Computed values

Compound  Symmetry  Case  Method  Remark  Result
monoclinic HfO2  P2_1/c  Ta–Ba defect pair (Ta_Hf–Ba_Hf), spin state with total moment 1 μB for defect charge 0 and 0 μB for defect charge -1, metastable form of the defect at charge -1  DD-r²SCAN  one charge is never the lowest (negative U); the host also self-traps holes; such values missed their lab check  vertical optical emission energy, defect to valence band, charge -1 before capture 0.56 eV; vertical hole photoionization energy of the defect in charge state 0 3.58 eV
monoclinic O2Zr  -  Fe substituting for Zr (Fe_Zr), total spin moment of 4 μB in the 0 charge state and 5 μB in the -1 charge state  r2SCAN  the spin is unsure; such energies were too low in their lab check  vertical photoluminescence energy for electron capture at charge 0 2.32 eV
4H-CSi  P6_3mc  P–P defect pair (P_Si–P_C), on a hexagonal C lattice site and a quasi-cubic Si lattice site, total spin moment 1 μB in the +1 charge state and 0 μB in the 0 charge state  DD-r²SCAN  one charge is never the lowest (negative U); such values missed their lab check  vertical photoluminescence energy for electron capture at charge +1 0.24 eV; vertical electron photoionization energy of the defect in charge state 0 1.72 eV; vertical optical emission energy, defect to valence band, charge 0 before capture 1.78 eV; vertical hole photoionization energy of the defect in charge state +1 3.26 eV
HfZrO4  Pc  Sc on Hf's site next to a vacancy of O, on the O site with 2 Hf + 1 Zr neighbours at a mean 2.11 Å, net spin 1 μB at charge +2 and 0 μB at charge +1  HISS  such values missed their lab check  vertical photoluminescence energy for electron capture at charge +2 4.06 eV
zinc blende Si0.5Ge0.5  F-43m  vacancy–P defect pair (V_Si–P_Ge), atomically ordered alloy, net magnetization 0 μB/cell (q = +1), 1 μB/cell (q = 0)  r2SCAN  one charge would lose its carrier to a band; such energies were too low in their lab check  vertical photoluminescence energy for electron capture at charge +1 0.72 eV; vertical hole photoionization energy of the defect in charge state +1 0.05 eV
monoclinic Ga2O3  -  Na substituting for Ga (Na_Ga), Ga site type: 6 × O at mean 2.00 Å, spin polarization 1 μB at q = -1 and 0 μB at q = -2  DD-r²SCAN  such values missed their lab check  vertical photoluminescence energy for electron capture at charge -1 1.89 eV; vertical electron photoionization energy of the defect in charge state -2 4.57 eV
diamond cubic Si  -  Te–C defect pair (Te_Si–C_Si), total spin moment of 1 μB in the +1 charge state and 0 μB in the 0 charge state  HSE06  such energies were too low in their lab check  vertical photoluminescence energy for electron capture at charge +1 0.50 eV; vertical electron photoionization energy of the defect in charge state 0 0.74 eV; vertical optical emission energy, defect to valence band, charge 0 before capture 0.40 eV; vertical hole photoionization energy of the defect in charge state +1 0.64 eV
α-Al2O3  R-3c  Mo substituting for Al (Mo_Al), total spin moment of 1 μB in the +2 charge state and 2 μB in the +1 charge state  HSE06  such energies were too low in their lab check  vertical photoluminescence energy for electron capture at charge +2 4.64 eV; vertical electron photoionization energy of the defect in charge state +1 7.02 eV; vertical optical emission energy, defect to valence band, charge +1 before capture 1.10 eV; vertical hole photoionization energy of the defect in charge state +2 3.47 eV